Simulation summary

At the HSE06 level, Sn on Zn's site with added H near the interface of amorphous Al2O3 on ZnO(11-20) (2.3 Å into the ZnO from interface 1) (remark: one site in one model; shallow levels aren't counted) shows a q(E$_{F}$ = E$_{VBM}$), ZnO of 3 e and a favored charge state under n-type-limit conditions, E$_{F}$ = E$_{C}$ of ZnO of 1 e.